crystal & symmetry & case & method & remark & result \\
\hline
α-cristobalite SiO₂(101) terminated by 4.9 non-geminal single silanol groups per nm² & - & reaction O-HfBr3* + H2S → O-HfBr2(SH)* + HBr (co-reactant's ligand exchange; following O-H* + HfBr4 → O-HfBr3* + HBr; the grafted Hf is bonded to one O and one OH of the surface), 1.63 nm² cell & transition-state theory on r2SCAN+rVV10 & this method missed its lab check on barriers; the products lie above the transition state & log10 k (s⁻¹) for barrier crossing from the adsorbed state, 300 °C 4.1; log10 k (s⁻¹) for barrier crossing from the adsorbed state, 400 °C 5.2 \\
YZn₃ & Pnma & r2SCAN structure, axes b < a < c & HSE06 + Boltzmann transport with a constant mean free path & not checked against measurements & three-axis average of the transverse orbital MR at a field-mean free path product of 100 T nm 2.0 %; three-axis average of the transverse orbital MR at a field-mean free path product of 1000 T nm 49 %; ordinary (orbital) longitudinal magnetoresistance averaged over three axes at a field–mean-free-path product of 100 T nm 0.69 %; ordinary (orbital) longitudinal magnetoresistance averaged over three axes at a field–mean-free-path product of 1000 T nm 14 % \\
fluorinated α-Al₂O₃(0001) with 15.3 F/nm² & - & ligand transfer F* + TiCl4 → Cl* + TiFCl3, which hands Cl to a top Al atom (originally bonded to 3 O and 3 F), 1.37 nm² cell & r2SCAN+rVV10 & - & chlorine-aluminum distance in the transition-state geometry, for the bond that forms 2.21 Å; titanium-fluorine distance in the transition-state geometry, for the bond that forms 2.60 Å; interatomic Ti-Cl distance in the activated complex (bond cleaved by the reaction) 2.69 Å; F-Al interatomic distance at the saddle point, shorter of two bonds the reaction breaks 1.79 Å; F-Al distance at the transition state, a bond that the reaction breaks, longer of two 1.95 Å; ω_imag at the TS, lower bound on its absolute value 112 1/cm \\
amorphous InGaZnO4 of low density (5.53 g/cm³) & - & In atom (neighbours O at 2.08, 2.09, 2.23, 2.23 and 2.25 Å; nearest metal Zn at 3.08 Å; 2.18 Å from the defect) at an O vacancy (charge +1; the missing O was bonded to 1 In and 2 Ga; nearest metals Ga at 1.7 Å, In at 2.2 Å, Ga at 2.5 Å, Zn at 3.0 Å and Ga at 3.5 Å) & HSE06 on r2SCAN geometries & a learned potential made the glass; it may ionize in a larger cell; this form is never the stable one in HSE06 & site-projected s spin magnetisation (PAW sphere) 0.025 electrons; p-projected spin density integrated over the atomic PAW sphere 0.019 electrons; local d spin magnetization in the PAW sphere 0.009 electrons \\